Within HSE06, Zr3TiN4 (space group Pm-3m) is found to have a highest Ti on-site moment magnitude within atom-centered spheres of 0.67 μB. KCu2P2S6 (space group C2/m) was studied in HSE06, where its highest Cu on-site moment magnitude within atom-centered spheres equals 0.22 μB.